Simulation summary

| crystal | space group | case | method | ΔH_f [eV/atom] |
|---|---|---|---|---|
| In3WO6 | P-1 | - | r²SCAN+U | -1.81 |
| AlOsO4 | P-1 | - | r2SCAN meta-GGA | -1.98 |
| U2Co2Al | P4/mbm | - | r2SCAN meta-GGA | -0.15 |
| Mn3Pd | Pm-3n | - | r2SCAN meta-GGA | -0.25 |
| AgFeO(SeO3) | P21 | - | r²SCAN+U+rVV10 | -0.96 |
| Ba2Sc2Se5 | Pnma | - | r2SCAN meta-GGA | -2.10 |
| Fe2GeS4 | P-42m | - | r²SCAN+rVV10 | -0.49 |
| BiCu3O6 | Cmmm | - | r2SCAN meta-GGA | -0.72 |
| AgScIr2O6 | R3 | - | r2SCAN meta-GGA | -1.37 |
| TiSnWO7 | C2 | - | r²SCAN+rVV10 | -2.50 |
| SnTa2O7 | P21/c | no spin | r²SCAN+rVV10 | -2.78 |
| K4AgCuSiF12 | P2/m | - | r²SCAN+U+rVV10 | -2.78 |